InGaZnO4 (R3m) with Tl on 6.25% of the Zn sites (7.7×10²⁰ cm⁻³), crystal with Ga and Zn in separate layers, periodic array of neutral dopants, at the undoped r2SCAN lattice, no spin-orbit coupling by LAK on r2SCAN geometries (remark: not checked against measurements) => Fermi level relative to the conduction band minimum in the rigid-band model of the undoped host with the same number of electrons 0.971 eV, rigid-band density of states at the Fermi level of the undoped host at the same electron concentration 1.5e+21 per eV per cm³
α-aluminium oxide, F–F complex (F_O–F_O), charge -1, spin 1/2, about C1 symmetry, nucleus: O with 4 Al at 1.80 to 2.06 Å, 2.97 Å from the atom with the most spin by HSE06 hybrid DFT (remark: this charge is never the stable one) => Fermi contact hyperfine coupling a_iso of ¹⁷O -86.0 MHz, axial component of the ¹⁷O hyperfine tensor, (A∥ − A_iso)/2 -8.09 MHz, Voronoi spin population of the atom 0.065 electrons, atomic s spin population ρs (PAW sphere) 0.009 electrons, site-projected net spin of p character (PAW sphere) 0.036 electrons
Si dangling bond backed by three O close to the nitrided-SiO2/Si0.75Ge0.25(110) interface, with Si0.75Ge0.25(110) strained to match Si, 6.1 Å into the amorphous SiO2 from interface 1, total charge 0, reaction: Si• + HF → Si-F + H by RPBE + transition-state theory with a kT/h prefactor (remark: one path at one site in one model; the released atom ends up bonded, not free; not checked against measurements) => zero-point-corrected log10 of the reverse reaction rate in s⁻¹ at 125 °C -16.4, zero-point-corrected log10 of the reverse reaction rate in s⁻¹ at 400 °C -4.2
gallium zinc oxide (amorphous, 2 Ga per 1 Zn), O atom (bonded to 2 Ga and 1 Zn; 3.47 Å from the defect) at interstitial H (charge -1; as a hydroxyl; nearest metals Ga at 2.4 Å, Ga at 2.4 Å, Ga at 2.6 Å, Ga at 2.9 Å and Ga at 3.0 Å) by r2SCAN meta-GGA (remark: not checked against measurements; a learned potential made the glass; metals trap two of the electrons; includes a lasting rearrangement of the glass; without the cell's charged background, about 0.2 eV higher per unit of positive charge; with the core hole its sign may differ) => initial-state contribution to the O 1s binding energy shift from the average over O atoms in the defect-free film 0.11 eV, O 1s binding energy shift without final-state effects, relative to the same atom in the absence of the defect 0.09 eV
anatase (titania), Al–N complex (Al_Ti–N_O), charge +1, C1 but nearly Cs symmetry, local vibrational mode: the only one, mainly a stretch of O-N by RPBE at r2SCAN's lattice (remark: its lab check passed, but had no case like this) => ω_harm 1130 1/cm
amorphous In-Zn oxide (In:Zn = 1:2), Zn atom (bonded to 4 O; 3.98 Å from the defect) at an O vacancy holding one H (charge -1; as H on metal; the missing O was bonded to 3 Zn; nearest metals Zn at 1.7 Å, Zn at 1.7 Å, Zn at 2.8 Å, Zn at 3.1 Å and In at 3.1 Å) by r2SCAN meta-GGA (remark: such values missed their lab check; a learned potential made the glass; it may ionize in a larger cell; metals trap two of the electrons, and in HSE06 such forms are almost never as stable as charge +1; includes a lasting rearrangement of the glass) => nuclear quadrupole coupling constant C_Q of ⁶⁷Zn 17.0 MHz, quadrupolar asymmetry 0.57
interstitial H defect in the near-interface region of an amorphous HfO2/monolayer WS2 stack, 4.3 Å into the amorphous HfO2 from interface 1, bonded to 1 Hf + 1 O at charge +1, bonded to 2 Hf at charge -1 by HSE06+D3(BJ) (remark: one site in one model; this method missed its lab check) => one third of the trace of the 1H hyperfine tensor A, atom with the most spin, charge state 0 998.2 MHz
rearranged form of bare β-Si3N4(0001), after replacing 2.0 N per nm² by 3 Br each, removal of one surface atom as SiBr4(g), 1.50 nm² cell by RPBE//r2SCAN+rVV10 (remark: not checked against measurements; a rebuilt layer, which a real surface needn't reach; an upper bound) => lowest removal energy found among the sites, with any ligands supplied by the surface 6.88 eV
zincite (zinc(II) oxide), Ag–Si complex (Ag_Zn–Si_Zn), charge +2, spin 1/2, about C1 symmetry, nucleus: Si with 4 O at 1.63 to 1.67 Å, part of the defect, 3.59 Å from the atom with the most spin by PBEsol on HSE06 geometries => Voronoi spin population of the atom 0.000 electrons
reaction Ir(CH2CHCHCH2)(Cp)* → Ir(CH2CHCCH2)(Cp)* + H* on Ir(111) precovered with 5.6 CO per nm², 1.61 nm² cell by harmonic transition-state theory on optB88-vdW//rev-vdW-DF2 (remark: the same calculation in rev-vdW-DF2 missed its lab check on clean surfaces' barriers; the barrier may be too low, as DFT didn't follow the whole path; any barrier to entering the layer is left out; the saddle is mainly another motion than the bond's breaking; may be too fast, as any rise to the separated fragments isn't counted) => log10 of the reactive sticking coefficient at 300 °C, neglecting site blocking by the layer 0.0
monolayer GaSe-type AlSe on a polar monolayer of α-In2Se3-type Ga2Se3, 1×1 on 1×1 cells, the polar layer strained to fit, the polar layer's dipole away from GaSe-type AlSe, which lies on its sixfold side by HSE06 on r2SCAN+rVV10 geometries (remark: not checked against measurements) => valence band offset (GaSe-type AlSe's edge minus the polar layer's) 0.257 eV, valence band edge of GaSe-type AlSe relative to the vacuum below the polar layer -4.950 eV, conduction band offset (GaSe-type AlSe's edge minus the polar layer's) 0.946 eV, conduction band edge of GaSe-type AlSe relative to the vacuum below the polar layer -2.372 eV
monoclinic ZrO2 in P21/c, Cd on Zr's site, net spin 0 μB at charge 0 and 1 μB at charge -1 by HISS (remark: a lower electronic state was found; one charge is never the lowest (negative U); such values missed their lab check) => structural relaxation energy of the q = 0 state from the atomic positions of the q = -1 state 3.34 eV
F at the coincidence interface of Cu(111) with Ta-terminated rock-salt TaN(111), one solute atom per 0.72 nm², matched at 13:9 surface cells, rotated by 13.9°, TaN strained by -2.3% and -2.3% by r2SCAN meta-GGA (remark: this method missed its lab check; an idealized interface, with no sites tried inside the TaN; the partner has distorted; the conductor would break within itself first) => change in Griffith work of interfacial separation per solute atom (Rice-Wang, negative if embrittling), solute on the copper fracture surface -0.93 eV, segregation-induced change in ideal work of fracture per unit area, solute ending up on the Cu fracture surface -0.21 J/m²
O-deficient, Ho-doped monoclinic Hf0.5Zr0.5O2 (P21/c), 18.8% of cation sites holding Ho and 4.69% of O sites empty for charge neutrality, stress-free, one quasi-random Hf13Zr13Ho6O61 cell by r2SCAN+rVV10 (remark: not checked against measurements; 4f levels left out) => calculated E_gap (counting any defect levels) 4.09 eV
metal-ferroelectric-metal stack of (111)-oriented Pca2_1 Hf0.5Zr0.5O2 and Ir(111) electrodes at zero bias, 6 cation planes thick, ordered alloy, fcc Ir strained to fit the film, abrupt single-domain model, polarization counted from cubic fluorite, with 1 O removed for each outermost cation at its top interface by TASK on r2SCAN+rVV10 geometries (remark: not checked against measurements) => shift in the average of the top and bottom electron barriers on switching the polarization from down to up -0.29 eV
gallium zinc oxide (amorphous, 5 Ga per 1 Zn), Ga atom (bonded to 4 O at 1.82 to 1.86 Å) (the 3rd highest in coupling of 3 such), defect-free, quenched sample 3 by HSE06 on r2SCAN geometries (remark: such values missed their lab check; a learned potential made the glass) => nuclear quadrupole coupling constant C_Q of ⁷¹Ga -11.1 MHz